- Nb6Zr30C30F (Cm), no spin: r2SCAN enthalpy of formation -0.94 eV/atom
- orthorhombic PdSe2 (Pbca): r2SCAN enthalpy of formation -0.33 eV/atom
- LiWO6As (Pna21): r2SCAN enthalpy of formation -1.94 eV/atom
- Cu2TbLiP2 (P-3m1): r2SCAN enthalpy of formation -0.92 eV/atom
- Ga16Pd7Sc6 (Fm-3m): r2SCAN enthalpy of formation -0.65 eV/atom
- Be2MgTe3 (Cmc21): r²SCAN+rVV10 enthalpy of formation -0.62 eV/atom
- PdLi2 (P6/mmm): r2SCAN enthalpy of formation -0.34 eV/atom
- AlMoRu2 (Fm-3m): r2SCAN enthalpy of formation -0.35 eV/atom
- AgPrAs2 (Pnma): r²SCAN+rVV10 enthalpy of formation -0.92 eV/atom
- Ta2NbTe6 (C2/m): r²SCAN+rVV10 enthalpy of formation -0.47 eV/atom
- GaHo2Se (Cmcm): r2SCAN enthalpy of formation -1.43 eV/atom
- Al3Hf2 (Fdd2): r²SCAN+rVV10 enthalpy of formation -0.48 eV/atom
- Th2PI2 (P-3m1): r²SCAN+D4 enthalpy of formation -1.54 eV/atom
- LuFeAl (Amm2): r2SCAN enthalpy of formation -0.32 eV/atom
- manganese antimonate (P-31m): r2SCAN enthalpy of formation -1.65 eV/atom
- CdCu2GeTe4 (I-42m): HSE06 enthalpy of formation -0.30 eV/atom
- La3Te4 (I-43d): r2SCAN enthalpy of formation -1.86 eV/atom
- CaHf3N4 (P63/mmc): PBEsol enthalpy of formation -1.80 eV/atom
- ReHf15O32 (Cm): r2SCAN enthalpy of formation -3.51 eV/atom
- SnPdMg (F-43m): r2SCAN enthalpy of formation -0.55 eV/atom
- Cs8Hg7CrH8F48 (Cm): r2SCAN enthalpy of formation -1.82 eV/atom
- barium metatantalate (P-31m): r²SCANh enthalpy of formation -3.28 eV/atom
- Cu2TiAl (Fm-3m): r2SCAN enthalpy of formation -0.34 eV/atom
- pyrite-type magnesium peroxide: r2SCAN enthalpy of formation -1.87 eV/atom; vs experiment: formation enthalpy -148.9 kcal/mol (298 K)
- BaLa2ZnO5 (I4/mcm): r2SCAN enthalpy of formation -3.07 eV/atom
- AlPtHf (P-62m): r2SCAN enthalpy of formation -1.11 eV/atom
- SnZn2SiN4 (Pc): r2SCAN enthalpy of formation -0.52 eV/atom
- CrPt5 (Cmmm): r2SCAN enthalpy of formation -0.24 eV/atom
- YCo3Si2 (P6/mmm), no spin: r2SCAN enthalpy of formation -0.59 eV/atom
- HoAsSe (Pnma): r²SCAN+rVV10 enthalpy of formation -1.68 eV/atom
- In5Co2Hf4 (Pbam): r2SCAN enthalpy of formation -0.26 eV/atom
- Bi3La4Br (I4/mmm): r²SCAN+rVV10 enthalpy of formation -1.38 eV/atom